Calculated properties

Q: What does rev-vdW-DF2 give for an ordered monolayer of the alkyne C20H38 (R-C≡CH → RCC* + ½ H2, R = octadecyl) on bare Cu(111) (4.55 molecules per nm², 1 per cell) (remark: this kind of calculation missed its lab check; such changes were mostly too negative)?
A: The change in work function after coating (Δφ) is -1.88 eV.